pristine cobalt (0001) substrate, surface Co atom (bonded to 9 Co, and to Cl and W of the adsorbate; 0.2 Å above the adsorbate-free surface's top heavy atom; one of 3 alike) beside intact adsorbed WCl5, surface concentration Γ = 1.19 nm⁻² by r2SCAN+rVV10 -> shortest Co-Co bond distance 2.44 angstrom, length of the longest cobalt–cobalt bond 2.52 angstrom, Co(surface)-Cl(adsorbate) bond distance 2.32 angstrom, Co(surface)-W(adsorbate) bond distance 2.82 angstrom